Simulation summary

Calculations on Au3 Bi4 Gd3 in I-43d, no. 220 with HSE06 yield a theoretical largest gap near EF of 0.586 eV, a theoretical highest occupied to lowest unoccupied eigenvalue gap of 0.586 eV and a largest local spin magnetic moment μ_spin of 7.088 Bohr magnetons.